| crystal | symmetry | system | functional | remark | min. optical phonon freq. at Γ (imag. as negative) [cm-1] |
|---|---|---|---|---|---|
| rhombohedral Al6Co | R-3m | - | PET-OMat-S (machine-learned potential) | - | 56.00 |
| tetragonal Al4Co5 | I4/mmm | - | DFT-PBEsol | - | -84.75 |
| hexagonal As2Ga2Sr | P6_3/mmc | - | PET-OMat-S (machine-learned potential) | - | 44.04 |
| HfW2N3 | P21/m | - | DFT-r2SCAN | - | 106.9 |
| InBi | P4/nmm | +4.5% biaxial strain in the (100) plane, other dimensions held | DFT-PBEsol | - | 33.98 |
| rhombohedral Al2Ga3In2Sb7 | R3m | - | PET-OMat-S (machine-learned potential) | - | 22.31 |
| trigonal CaLaNi2Pb2 | P-3m1 | - | DFT-PBEsol | - | 46.97 |
| tetragonal MoNb3Ru2 | P4/mmm | - | GAM | - | 108.5 |
| rhombohedral Cd4Mg3S6Se | R3m | - | PET-MAD-S 1.6 (machine-learned potential) | - | 24.31 |
| cubic NiPt7 | Fm-3m | - | DFT-PBEsol | - | 82.27 |
| hexagonal AgAsZn | P6_3mc | - | PET-OMat-S (machine-learned potential) | - | 32.18 |
| BaYMn4P4 | P4/mmm | - | DFT-r2SCAN | doubtful | 77.53 |